Computed values

4H-SiC, silver interstitial
functional: r2SCAN with HSE06 band edges
remark: a lower state may be missing; such peaks were too low in GaN
PL peak position for radiative electron capture by the +2 charge state: 2.07 eV